First-principles data

crystal; functional; remark; result
amorphous ZrO2-BaO-SiO2 (molar ratio 58:33:9); r²SCAN+rVV10; a learned potential made the glass; "gravimetric density 5.126 g/cm³; Young modulus 83.036 GPa; mean cation coordination number 6.326; avg. bond length 2.345 Å; E_form -3.493 eV per atom"
amorphous Si56Al44 oxynitride with 47% N; r²SCAN+rVV10; a learned potential made the glass; "gravimetric density 2.925 g/cm³; Young modulus 172.837 GPa; mean cation coordination number 4.141; avg. bond length 1.764 Å; E_form -2.094 eV per atom"
amorphous Te63Sb24Si13; r²SCAN+rVV10; a learned potential made the glass; "gravimetric density 5.261 g/cm³; Young modulus 18.905 GPa; mean number of nearest neighbours 2.600; avg. bond length 2.745 Å; E_form 0.004 eV per atom"
amorphous SiO2-B2O3 (molar ratio 96.9:3.1); r²SCAN+rVV10; a learned potential made the glass; specific mass 2.21 g/cm³
amorphous SiO2-Al2O3 (molar ratio 82.4:17.6); a learned potential; -; "specific mass 2.328 g/cm³; atomic number density ρ0 69.659 atoms/nm³; mean cation coordination number 4.047"
amorphous B2O3-SiO2 (molar ratio 53.8:46.2); r²SCAN+rVV10; a learned potential made the glass; specific mass 1.96 g/cm³
amorphous GeO2-Nb2O5-Ta2O5-HfO2 (molar ratio 40:17.3:16:26.7); r²SCAN+rVV10; a learned potential made the glass; specific mass 5.83 g/cm³
amorphous Te78Se15Ga7; r²SCAN+rVV10; a learned potential made the glass; specific mass 5.48 g/cm³
amorphous Ta54Nb27Ge19 oxide; r²SCAN+rVV10; a learned potential made the glass; "gravimetric density 6.101 g/cm³; Young modulus 78.151 GPa; mean cation coordination number 5.315; avg. bond length 1.924 Å; E_form -2.749 eV per atom"
amorphous Ta44Si37Hf19 oxide; r²SCAN+rVV10; a learned potential made the glass; specific mass 5.89 g/cm³
amorphous Te58Si31In11; r²SCAN+rVV10; a learned potential made the glass; "gravimetric density 4.657 g/cm³; Young modulus 22.583 GPa; mean number of nearest neighbours 2.884; avg. bond length 2.600 Å; E_form -0.058 eV per atom"
amorphous Al2O3-Ta2O5-TeO2 (molar ratio 7.9:5.1:87); r²SCAN+rVV10; a learned potential made the glass; "gravimetric density 5.430 g/cm³; Young modulus 47.041 GPa; mean cation coordination number 4.213; avg. bond length 1.929 Å; E_form -1.535 eV per atom"
amorphous Zr0.79Hf0.21O2; r²SCAN+rVV10; a learned potential made the glass; "gravimetric density 6.322 g/cm³; Young modulus 139.689 GPa; mean cation coordination number 6.558; avg. bond length 2.124 Å; E_form -3.669 eV per atom"
amorphous HfO2-ZrO2-Al2O3 (molar ratio 57.8:35.3:7); r²SCAN+rVV10; a learned potential made the glass; "gravimetric density 7.550 g/cm³; Young modulus 151.846 GPa; mean cation coordination number 6.250; avg. bond length 2.080 Å; E_form -3.653 eV per atom"
amorphous Se44Sb27As17Ge12; r²SCAN+rVV10; a learned potential made the glass; specific mass 5.00 g/cm³
amorphous B46Ca23Al19Si12 oxide; r²SCAN+rVV10; a learned potential made the glass; "gravimetric density 2.513 g/cm³; Young modulus 61.498 GPa; mean cation coordination number 4.189; avg. bond length 1.847 Å; E_form -2.940 eV per atom"